Simulation summary

Compound  Symmetry  Functional  Result
CuRuY₂  P4/mmm, no. 123  r2SCAN  ε1 at 633 nm -2.0; imaginary part of the dielectric function at 633 nm 17
C7H11MnN2O4P  P21  r²SCAN+rVV10  EFG Vzz (Mn) 4.29 ×10²¹ V/m²; Mn-site field-gradient asymmetry parameter 0.25; absolute value of eQV_zz/h at the manganese nucleus 34.2 MHz; highest Mn NQR frequency 10.2 MHz; EFG Vzz (P) 0.48 ×10²¹ V/m²; P-site field-gradient asymmetry parameter 0.46
NbBa₂O₃N  Immm, no. 71  r²SCAN shifted to the HSE06 gap  long-wavelength refractive index 2.42; electronic contribution to the dielectric constant 5.88; 589 nm refractive index 2.67; birefringence in the long-wavelength limit 0.473; double refraction for 589 nm light 1.147; direct absorption onset at α = 1 μm⁻¹ 1.29 eV
Au₃Y  Fm3̄m, no. 225  r2SCAN  average volume per atom 20.1 A^3/atom